First-principles data

compound & case & theory & remark & result \\
\hline
Hacac adsorbed on Al-terminated RuAl(100) & Hacac: acetylacetone (enol) & rev-vdW-DF2 & some starts fell apart, so it may be short-lived & ZPE change on adsorption 0.02 eV; net charge of the adsorbed species by Bader analysis -1.73 e; work function change upon adsorption at one adsorbate per 1.07 nm² 0.01 eV; highest harmonic wavenumber of the adsorbate 3059 cm^-1 \\
rearranged F-containing amorphous Al$_2$O$_3$ after replacement of 0.9 O/nm² with 2 F each & surface area of 1.11 nm² per cell & r2SCAN+rVV10 & one patch of a glass that a learned potential made & broken back-bond count per simulation cell 0.0 \\
isolated Cu⁰–Ru⁰ atom pair & positive sign corresponds to δ+ on Ru, lowest electronic state obtained & scalar-relativistic r2SCAN & - & μ(R = 2.2 Å) 0.78 D \\
a-InZnO (In:Zn = 1:2) & O atom (bonded to 2 In and 2 Zn; 3.67 Å from the defect) at interstitial H (charge +1; as a hydroxyl; nearest metals Zn at 2.5 Å, In at 2.5 Å, In at 2.7 Å, In at 2.7 Å and In at 2.8 Å) & r²SCAN & such values missed their lab check; a learned potential made the glass & oxygen-17 quadrupolar coupling C_Q 2.89 MHz; quadrupolar asymmetry parameter η$_Q$ 0.41 \\
the reaction SiClN(CH3)2* → N(CH3)2* + SiCl* on Si-terminated TiSi(210) (axes b < c < a) & - & r2SCAN+rVV10//rev-vdW-DF2 & not checked against measurements & ΔE of reaction with adsorbates at infinite separation 0.70 eV \\
reaction Pt(cod)* → Pt(cyclo[CH2CH2CHCHCH2CHCHCH])* + H* on Si-terminated PtSi(011) (axes b < a < c) & cod: 1,5-cyclooctadiene & r2SCAN+rVV10//rev-vdW-DF2 & the same calculation in rev-vdW-DF2 missed its lab check & intrinsic activation energy of the surface step, from the adsorbed reactant 1.22 eV \\
NH$_3$_ads + O_ads → NH$_2$_ads + OH_ads on Mo$_2$N(001) (β phase, Mo/N-terminated) & - & harmonic transition-state theory on RPBE//rev-vdW-DF2 & - & log10 k$_b$ (s⁻¹ per site, unit coverages) at 300 °C 13.1 \\
S vacancy near the interface of amorphous SiO$_2$ on one-layer MoS$_2$ & 1.5 Å into the monolayer MoS2 from interface 2, at a site bonded to 3 Mo, Fermi level at the VBM of monolayer MoS2, against orthorhombic S8 & r2SCAN+rVV10 & one site in one model; not converged with the cell's size; not checked against measurements & formation energy (q = 0) 2.94 eV; formation energy (q = -2) 6.22 eV \\